Crystal	Space group	Theory	Formation enthalpy [eV atom⁻¹]
La3BiTe2	Cmmm	r2SCAN+rVV10	-1.68
BaY2O4 (barium yttrium oxide)	Pnma, orthorhombic	r2SCAN meta-GGA	-3.59
YRe2SiC	Cmcm	r2SCAN meta-GGA	-0.54
Al2 Li3	R-3m, rhombohedral	optB86b-vdW	-0.20
Rb2S3	Cmc21	r2SCAN+rVV10	-0.98
As1 C4 Ti6	Cmcm, orthorhombic	r2SCAN meta-GGA	-1.03
Cu2HgSnTe3S	Cm	r2SCAN meta-GGA	-0.22
Mn3V2Si3O12 garnet	-	r2SCAN+U	-2.66
Ba2 In1 Pr1 Te5	Cmc21, orthorhombic	r2SCAN+rVV10	-1.58
B1 O3 P1 Sr3	P63/mmc, hexagonal	r2SCAN meta-GGA	-2.57
LiMg3Zn	Cmcm	r2SCAN meta-GGA	-0.10
Hf1 Mn3	I4mm, tetragonal	r2SCAN meta-GGA	0.07
Zn2GeTe4	I-42m	r2SCAN+rVV10	-0.31
Ag2SnTe2Se	Cmc21	r2SCAN meta-GGA	-0.19
Nd3CuGeS7	P63	r2SCAN meta-GGA	-1.72
N3 Sc1 Ti2	Immm, orthorhombic	r2SCAN meta-GGA	-1.98